Calculated properties

bilayer of H-WSTe (S-W-Te from the bottom) on H-WSTe (Te-W-S from the bottom) in AbA AcA stacking, sites lettered from the bottom, anions in capitals by optB86b-vdW (remark: not checked against measurements; sensitive to the choice of valence shells) → ΔE relative to AbA BaB stacking 71.16 meV per unit cell, d_int (distance between the layers' facing atomic planes) 3.584 Å